Simulation summary

## α-aluminum oxide (R3̄c), Fe(Al) defect, charge +1, spin 1, about C1 symmetry, nucleus: Fe with 6 O at 1.84 to 1.92 Å, part of the defect and with the most spin
r2SCAN on HSE06 geometries results
N↑ − N↓ in the atom's Voronoi cell: 1.840 electrons